Simulation summary

Crystal  Case  Theory  Remark  Transition-state Bader charge of the reacting Ru atom [e]  Transition-state Bader charge of the reacting Al atom [e]  Transition-state Bader charge of the reacting C atom [e]
bare Ru(0001)  reaction AlEt3 → AlEt2* + Et* (AlEt3 = triethylaluminium) at a full inhibitor layer of aniline (bound by aniline → C6H6N* + ½ H2; 1.9 per nm²), less one molecule per cell,, 1.57 nm² cell  r2SCAN+rVV10  an unconfirmed saddle  0.08  2.09  -0.25